Simulation summary

amorphous ternary oxide containing gallium and zinc in a mole ratio of 2 to 1, O atom (bonded to 2 Ga and 2 Zn at 1.88 to 2.26 Å), quenched, defect-free, sample ID 6
functional: r2SCAN with semicore states
remark: such values missed their lab check; a learned potential made the glass
C_Q (e²qQ/h) of ¹⁷O: 2.44 MHz

gas-phase oxidative addition Ir(hfac)(CO) + CH4 -> IrH(hfac)(CH3)(CO) (hfac = hexafluoroacetylacetonate), hfac: hexafluoroacetylacetonate
functional: PW6B95-D3(BJ)//ωB97X-D3(BJ)
remark: the same calculation in ωB97M-V missed its lab check on transition metals' reaction enthalpies
ΔHr(T = 298 K): -115.5 kJ mol⁻¹

clean (010) facet of β-Ga2O3, reaction GaCl3(CO)* + 3 H* (on O) → Ga vacancy holding 3 H + GaCl3(CO)(g) at a top Ga atom (originally bonded to 3 O), 1.37 nm^2 surface supercell
functional: r2SCAN+rVV10
remark: not checked against measurements; a state may be metastable; the surface is metastable, as it has a lower form
desorption energy of the etching product: 3.23 eV

amorphous-phase Hf2Si2O5N2, reaction Si-O + H2 → Si-H + H-O of one molecule with one Si-O bond, at one 1.63 Å bond picked for a low product, with the attacked Si bonded to 1 O and 3 N, and the leaving O to 1 Si and 2 Hf at angles of 123° and 126° to the bond, in the product
functional: r2SCAN+rVV10
remark: a learned potential made the glass; other bonds change too
Si···O separation of the attacked centre and the leaving atom: 3.27 Å
internuclear distance r between the target silicon and the molecule's hydrogen atom that attacks it: 1.51 Å
r(attacking H···transferred H): 2.88 Å
distance between the leaving-group oxygen and the transferring hydrogen: 0.98 Å

cubic gallium(III) arsenide, Mg replacing Ga neighboring a Ga antisite on the As site, ground-state configuration in each charge state
functional: r²SCAN
remark: one charge would lose its carrier to a band
(+3/0) CTL above the VBM: -0.24 eV
∂(ε(+3/0) − E_VBM)/∂P: -24 meV/GPa
pressure coefficient of EC − ε(+3/0): 134 meV/GPa

a 3-atom Ru cluster on α-cristobalite SiO2(101) with 2.4 OSiMe3 and 2.4 OH per nm², lowest heaped or upright form
functional: r2SCAN+rVV10
remark: may include a change of the surface itself; an atom lies within the surface
shortest Ru-Ru bond length in the cluster: 2.28 Å
min. distance to a surface hydrogen atom: 2.13 Å
sum of the Bader charges of the cluster atoms: 0.20 e
Hirshfeld net spin population N↑ − N↓ of the cluster: 5.7 Bohr magnetons
metal–support adhesion energy of the whole cluster, with the free cluster held in its adsorbed shape (positive if bound): 1.85 eV

bare Al(111), ordered monolayer of the alkyne C12H5F17 (R-C≡CH → RCC* + ½ H2, R = 1H,1H,2H,2H-perfluorodecyl), 2.9 molecules per nm², 1 per cell
functional: rev-vdW-DF2
remark: not checked against measurements; a thicker slab binds a little more weakly
per-molecule reaction energy ΔEr (from the uncoated surface and gaseous reactant, ΔEr < 0 favorable): -1.15 eV
area-normalized reaction energy with respect to the uncoated substrate and the vapor (negative values favorable): -3.4 eV/nm²

one Sr atom on free-standing monolayer 1T-PtSe2 with one Se vacancy in the upper face, where it lands from above, in a periodic sheet of 47 atoms
functional: r2SCAN+rVV10
HOMO energy referenced to vacuum at the atom-bearing face: -4.76 eV
energy of the lowest unoccupied state referenced to the atom-side vacuum level: -4.20 eV

reaction Al(CH3CH(CH2)CH3)(dmap)* → Al(CH3CH(CH2)CH3)* + dmap* on Al/Cu-terminated θ-CuAl2(101), dmap: 1-dimethylamino-2-propoxide
functional: rev-vdW-DF2
Al-N separation at the saddle point for the dissociating bond: 3.15 Å
rigid-slab imaginary frequency at the first-order saddle point, given as a positive number: 64 cm⁻¹
total net Bader charge of the adsorbed species in the TS geometry: -0.32 e
ΔZPE‡ (forward): -0.07 eV

Ga_Si near the SiO2/Al0.25Ga0.75N polar-face interfaces, 6.0 Å into amorphous SiO2 from interface 1 (metal-polar Al0.25Ga0.75N(0001)/SiO2), site bonded to 4 O
functional: r²SCAN
remark: one site in one model; shallow levels aren't counted; includes a wider rearrangement of the stack
thermodynamically stable charge state for EF at the Al0.25Ga0.75N valence band maximum: 0.00 e
equilibrium charge state with EF at the conduction band edge of Al0.25Ga0.75N: -1 e

clean TiN(100) after replacing N with 3 F at 2.8 nm⁻², recoil ejection of TiF4 from the surface, one trajectory at a recoil energy of 9.062 eV, collective outward-normal kick to TiF4 including bridging ligands, 1 Ti-N and 4 F-Ti surface bonds, Ti 0.20 Å below the highest atom, 0.71 nm² cell, 0 K
functional: r2SCAN molecular dynamics
out-of-plane translational kinetic energy of the TiF4 group at time 15.37 fs: 6.63 eV
out-of-plane translational kinetic energy of the TiF4 group at time 32.11 fs: 4.84 eV
out-of-plane translational kinetic energy of the TiF4 group at time 51.76 fs: 3.81 eV
out-of-plane translational kinetic energy of the TiF4 group at time 74.22 fs: 3.11 eV
out-of-plane translational kinetic energy of the TiF4 group at time 96.67 fs: 2.76 eV
out-of-plane translational kinetic energy of the TiF4 group at time 120.72 fs: 2.59 eV

an adatom of Pd on free-standing monolayer GaS
functional: r2SCAN+rVV10
charge state with the lowest formation energy at midgap EF: 0.00 e